DFT results

## amorphous InGaZnO4 (a-InGaZnO4), O atom (bonded to 2 In and 1 Ga; 3.53 Å from the defect) at interstitial H (charge -1; as a hydroxyl; nearest metals Ga at 2.6 Å, Zn at 2.6 Å, Zn at 2.8 Å, In at 2.9 Å and In at 3.1 Å)
r2SCAN results
remark: not checked against measurements; a learned potential made the glass; metals trap two of the electrons, and in HSE06 such forms are almost never as stable as charge +1; without the cell's charged background, about 0.2 eV higher per unit of positive charge; with the core hole its sign may differ
initial-state O 1s core-level binding energy shift relative to the O average in the defect-free film: -0.48 eV
initial-state contribution to the O 1s binding energy shift, referenced to the same atom with no defect present: -0.37 eV

## orthorhombic Si2N2O [Cmc2_1], B substituting for Si, lowest-energy configuration for each charge state
HSE06 results
remark: the supercell may bias an open shell's anisotropy; not checked against measurements
formation energy sensitivity to equibiaxial tensile strain in the (001) plane for the defect with charge 0, ∂E_form/∂ε: 155 meV/%
dE_f/dε (uniaxial stress ∥ [100], tensile ε > 0, q = 0): 60 meV/%

## hydroxylated alpha-phase Al2O3 (0001) with 15.3 × 10¹⁴ bridging OH groups per cm², surface O atom (bonded to Al, and to B of the adsorbate; 0.3 Å above the adsorbate-free surface's top heavy atom) beside the adsorbed product of the step O-H* + BCl3 → O-BCl2* + HCl, 0.73 nm⁻² coverage
HSE06 ΔSCF on r2SCAN+rVV10 geometries results
remark: its lab check passed, but had no case like this; the product may have lower forms
O 1s BE (vs. E_vac of the adsorbate-free surface, one-point calibration to experiment): 536.09 eV
ΔBE(O 1s) vs. the substrate peak: 1.94 eV

## slab model of the orthorhombic Pca21 HfO2 (111) surface (free-standing, 5 cation layers), bulk P along [001], H2O surface density of 6 per 45 Å² on each of the two faces
r2SCAN on r2SCAN+rVV10 geometries results
remark: the same calculation in r2SCAN+rVV10 missed its lab check; includes the effect of the field from its faces' net charge
energy of adsorption on the initially bare film, per H2O (negative when energetically favoured): -0.998 eV

## polar-oriented Al0.25Ga0.75N with Si3N4 overlayers, model's only N atom bonded to two Al and one Ga in the Al0.25Ga0.75N in a stack
PBEsol on HSE06 geometries results
remark: atoms' shifts narrowly missed their lab check; one small model of the interface
initial-state N 1s binding-energy shift (relative to the mean line inside the Al0.25Ga0.75N): -1.54 eV

## bixbyite In2O3, vacant In site, charge +1, spin 1, on the In site with 6 O at a mean 2.19 Å, about C1 symmetry, nucleus: In with 5 O at 2.10 to 2.19 Å, 4.58 Å from the atom with the most spin, mean of 2 alike
DD-PBE0 on HSE06 geometries results
remark: a lower, rearranged state exists; the state is in doubt; the isotropic part lacks core polarization
¹¹⁵In isotropic hyperfine constant: -14.4 MHz
¹¹⁵In dipolar hyperfine coupling T (A∥ = A_iso + 2T): 0.36 MHz

## hydroxylated anatase TiO2(001) with 4.7 terminal OH/nm², reaction O-H* + MoO2Cl2 → O-MoO2Cl* + HCl (first ligand exchange), slab model with a 1.28 nm² lateral cell
rev-vdW-DF2//r2SCAN+rVV10 results
remark: r2SCAN+rVV10 missed its lab check on barriers
transition state energy with respect to the isolated reactants: -0.21 eV
ΔE‡_rev (adsorbed products): 0.33 eV

## pristine Si(100) in the p(2×2) asymmetric-dimer structure, band of the antisymmetric C-H stretch of CH3 bonded to N (the lower in wavenumber of 2 such; 2 modes per cell) at the reacting site after the step SiMe3(NMe2) → SiMe3* + NMe2*, computational cell 1.2 nm² in area
r2SCAN+rVV10 results
remark: the product may have lower forms
intensity-weighted mean harmonic frequency: 2999 cm^-1
Morse estimate of the anharmonic vibrational wave number: 2870 cm^-1
harmonic frequency with H replaced by D: 2221 cm^-1

## OH-terminated 4H-SiC(0001) (one OH per surface Si atom), aniline adsorbed, surface cell area 0.98 nm², p = 10 Pa
transition-state theory on ωB97M-V//r2SCAN+rVV10 results
remark: not checked against measurements; on the hexagonally stacked one of this polytype's two terraces
log10 of the equilibrium site occupancy (fraction of sites) by the intact molecule at 250 °C, neglecting reactions: -7.1

## the Σ11 (554)/(-1-18)[1-10] asymmetric tilt grain boundary in bcc Nb
r2SCAN + Landauer transport results
remark: this method missed its lab check; may not be converged
area-specific resistance: 0.682 fΩ m²
mean probability of electron backscattering into the (554) grain for incidence from that grain: 55.9 %
mean probability of electron backscattering into the (-1-18) grain for incidence from that grain: 57.0 %
Landauer G/A: 0.8277 ×10¹⁵ S/m²

## conversion of adsorbed CH3CH2OH and adsorbed fluorine into adsorbed CH3CH2O and adsorbed HF on Rh(111)
rev-vdW-DF2 results
remark: not checked against measurements
ΔE of reaction with adsorbates at infinite separation: -0.03 eV

## reaction SiCl2(CO)(g) + e⁻ → SiCl2(g) + CO⁺(g) + 2e⁻
PBE0-D3(BJ)//ωB97X-D3(BJ) results
remark: not checked against measurements
thermochemical threshold Eth(0 K): 14.09 eV

## amorphous phase of In-Ga-Zn-O with 4:1:1 cation stoichiometry, O atom (neighbours Zn at 1.97 Å (which has 4 O), In at 2.16 Å (5 O), In at 2.21 Å (4 O), In at 2.29 Å (6 O); 2.87 Å from the defect) at an O vacancy (charge +1; the missing O was bonded to 3 In and 2 Zn; nearest metals In at 2.4 Å, Zn at 2.4 Å, In at 2.5 Å, Zn at 2.5 Å and In at 2.6 Å)
LAK on r2SCAN geometries results
remark: a learned potential made the glass; it may ionize in a larger cell; this form is never the stable one in HSE06
s-like net spin within the atom's PAW radius: 0.008 electrons
p-orbital spin population in the atom's PAW sphere: 0.059 electrons

## amorphous phase of In-Ga-Zn-O with 1:1:2 cation stoichiometry, O atom (bonded to 2 In, 1 Ga and 1 Zn at 1.82 to 2.27 Å), undefected host, quenched structure no. 2
r2SCAN results
remark: such values missed their lab check; a learned potential made the glass
¹⁷O QCC (C_Q): -3.05 MHz
EFG asymmetry parameter η: 0.55

## methylated amorphous SiO2 as a model for SiOCH, with 2.8 Si–CH3 nm⁻² and 1.4 OH nm⁻², methanethiol adsorbed, 1.45 nm² of surface per supercell
transition-state theory on r2SCAN+rVV10 results
remark: not checked against measurements; one patch of a glass that a learned potential made; the slab may have a lower form
activation energy for molecular desorption from the Arrhenius equation at 250 °C: 0.43 eV
log10 of the prefactor of molecular desorption in s⁻¹ at 250 °C: 15.5
log10 of the first-order rate constant for molecular desorption in s⁻¹ at 150 °C: 10.3
log10 of the first-order rate constant for molecular desorption in s⁻¹ at 250 °C: 11.4
log10 of the first-order rate constant for molecular desorption in s⁻¹ at 350 °C: 12.0
log10 of the first-order rate constant for molecular desorption in s⁻¹ at 450 °C: 12.5

## N-decorated O vacancy near the interface of amorphous Al2O3 on amorphous InGaZn4O7, a-InGaZn4O7 side of interface 1, d = 1.0 Å
HISS results
remark: one site in one model; not checked against measurements
dissociation energy for release of a free N atom, defect charge q = 0 in both initial and final states: 4.57 eV
binding energy with respect to atomic N (positive = exothermic binding) at EF = EC of amorphous InGaZn4O7: 6.19 eV

## gas-phase reaction BCl2(NC4H8) → BCl2 + NC4H8, NC4H8: pyrrolidino
ωB97M(2)//PBE0-D3(BJ) results
remark: not checked against measurements
BDE at 298 K: 533.8 kJ mol⁻¹

## zinc-blende GeSi [F-43m], P on Si's site, ordered model, charge +1, no free-carrier scattering, 1e20 defects/cm³, 300 K, relaxation-time approximation
HSE06 (partly with r2SCAN force constants) + T-matrix and Boltzmann transport results
remark: the same calculation in r2SCAN missed its lab check on dopants that give free carriers; the real, disordered material conducts heat much less well
frequency up to which the spectral thermal conductivity integrates to 50% of κ_lat: 2.0 THz
phonon MFP at 50% thermal conductivity accumulation: 930 nm

## bare Al(111), etch step CCl4(g) → CCl3 (near the surface, with no covalent bond to it) + Cl (on 1 Al) (CCl4 breaking its C-Cl bond), 1.10 nm² cell
RPBE//r2SCAN+rVV10 results
remark: not checked against measurements; the path was followed in a higher electronic state
ΔE from the separated reactants to the product: -0.44 eV

## substitution of C2H3N3 for H2O in aqueous [Ru(H2O)6]²⁺ to form [Ru(C2H3N3)(H2O)5]²⁺, ligand, in any protonation state: 1,2,4-triazole
ωB97M-V/SMD//B3LYP-D4 with no outer waters results
remark: this method missed its lab check; the method's mean absolute error on like measurements is 8.1 log units
log K for binding at 25 °C: 7.1
standard Gibbs free energy of reaction at 25 °C: -40.3 kJ mol⁻¹

## silicon dangling bond with two Si neighbors and one O neighbor, near the interface of a HfO2/SiO2 bilayer on Si(001), 0.5 Å into the Si from interface 4, the lower (001) face of Si against SiO2, total charge 0, reaction: Si• + H2O → Si-OH + H
HSE06 results
remark: one path at one site in one model; the released atom ends up bonded, not free; not checked against measurements
transition-state energy, ETS, with the bare neutral dangling bond and H2O in the gas phase as the energy zero: 0.34 eV
FS energy referenced to the separated reactants, neutral dangling bond and gas-phase H2O: -1.27 eV

## C10H15N2O8⁻ in aqueous solution, singlet, protonated at amine N ×2 and carboxyl O; ligand, in any protonation state: ethylenediaminetetraacetate
B3LYP-D4/C-PCM with 12 explicit outer waters results
average number of H-bonds donated to outer-shell waters: 1
mean count of accepted hydrogen bonds from outer-sphere water: 9.7

## gas-phase reaction Co(CO)2(NO)(N2) → Co(CO)2(NO) + N2
PBE0-D3(BJ) results
d_reactant(Co-N), leaving ligand: 1.913 Å
summed Wiberg-Mayer bond order to the departing ligand: 0.34
relaxed force constant of the breaking bond: 117 N/m
total Bader charge of the departing ligand in the reactant complex: -0.11 e
De (frozen fragment geometries): 74 kJ mol⁻¹

## adlayer of dmbd on Al-terminated RuAl(100), 1.61 nm² cell, dmbd: 2,3-dimethylbutadiene
RPBE//rev-vdW-DF2 results
remark: not checked against measurements; a forced packing, past saturation
mean adsorption energy per adsorbate at 3.7 per nm² (negative values mean binding): 0.52 eV
mean adsorption energy per adsorbate at 4.3 per nm² (negative values mean binding): 1.11 eV

## tetragonal Al3Zr [I4/mmm], V_AlV_Zr, Al3Zr-type structure
PBEsol results
remark: the same calculation in r2SCAN missed its lab check on diffusion in compounds; a lower path may exist
migration barrier perpendicular to the c axis: 2.13 eV
sum of defect formation energy and basal-plane migration barrier, stoichiometric crystal at 300 °C: 5.23 eV
basal-plane migration barrier relative to the lowest metastable state on the path: 2.05 eV
migration barrier along c: 2.78 eV
Q∥c (formation plus migration), stoichiometric crystal at 300 °C: 5.88 eV
migration energy along c, referenced to the lowest-energy metastable state on the migration path: 2.53 eV

## CH3 adsorbed on the Ir(111) surface precovered with 7.8 × 10^14 CH/cm², slab area 1.03 × 10⁻¹⁴ cm² per cell
rev-vdW-DF2 results
smallest bond length between C of the adsorbate and Ir of the surface: 2.13 Å
length of the C–H bond in the adsorbed state: 1.10 Å

## gaseous NiCl2(OH2)
PBE0-D3(BJ) results
spin-state splitting EBS-singlet − E_triplet: 55.0 kJ mol⁻¹

## H2S adsorbed on a freestanding MoS2 monolayer with one S vacancy per 16 top-layer S sites, associative (non-dissociative) adsorption at 0.72 nm⁻²
RPBE-D3//r2SCAN+rVV10 results
remark: not checked against measurements
electronic adsorption energy ΔE_ads, exothermic negative: -0.02 eV

## Ti(NH3)Br3* → Ti(NH3)Br2* + Br* on N/Ti-terminated TiN(100)
r2SCAN+rVV10//rev-vdW-DF2 results
remark: this method puts whole depositions too far uphill
ΔE of reaction with adsorbates at infinite separation: 0.76 eV

## TiNiSi-type YPdAl, r²SCAN geometry, b < a < c setting
r2SCAN + SOC results
resistivity–mean free path product for transport along a, constant-λ approximation: 18.6 ×10⁻¹⁶ Ω m²
ρλ along the b axis at constant λ: 16.8 ×10⁻¹⁶ Ω m²
ρ₀λ product along c (constant mean free path approximation): 26.3 ×10⁻¹⁶ Ω m²
resistivity-mean free path product ρλ in the constant-λ approximation (from the orientationally averaged conductivity): 19.8 ×10⁻¹⁶ Ω m²

## single gas-phase pair of neutral V and Tc atoms, lowest electronic state found, classical scattering, repulsive part of the potential, vs. center-of-mass energy
scalar-relativistic LDA results
remark: not checked against measurements
cross section for momentum transfer at an energy of 100 eV: 3.43 Å²
cross section for momentum transfer at an energy of 300 eV: 2.30 Å²
cross section for momentum transfer at an energy of 1000 eV: 1.33 Å²
cross section for momentum transfer at an energy of 3000 eV: 0.686 Å²

## gaseous Co(OMe)⁺, quartet, cation of: methoxocobalt
ωB97X-D3(BJ) results
distance between Co and O: 1.704 Å